DFT results

Q: What does PET-OMAD-S+D3(BJ) (machine-learned potential) give for HfTeH$_2$ (space group R-3m, No. 166) (in the unit cell of HfSeH$_2$) (remark: without LO-TO splitting)?
A: The top zone-centre optical mode is 1420 cm-1.

Task: estimate the LDA result for ZnAgCaSi$_2$ (space group I-4m2, No. 119) ((001) biaxial strain, ε = -1.5%) (remark: without LO-TO splitting).
Answer: top zone-centre optical mode 471 cm-1

Q: What does rVV10 give for TiTaMo2 (space group F-43m)?
A: The computed energy gap is 0.00 eV.

Q: What does PBEsol give for Al$_4$NbY (space group F-43m, No. 216)?
A: The V/N is 17.6 Å³/atom.